Calculated properties

optB88-vdW//rev-vdW-DF2 predicts that CCHCHCCHC adsorbed on the Ru(0001) surface precovered with 9.8 × 10^14 O atoms/cm² (1.02 nm² cell) (remark: the same calculation in rev-vdW-DF2 missed its lab check on clean surfaces) has an energy of formation from CH₄(g) and H₂(g) of 7.77 eV and a change in E_ads with respect to the pristine surface (positive = less strongly bound) of 2.27 eV.